Formula, Space group, System, Functional, Result
In3GeO6, R-3, (12-32)-oriented surface, r²SCAN, surface formation energy 0.68 J/m2
In3TlS5, C2/m, -, r²SCAN, ionisation energy of a hydrogen-like donor 31.6 meV; donor Bohr radius 9.5 angstrom; effective static dielectric constant seen by a point charge 23.9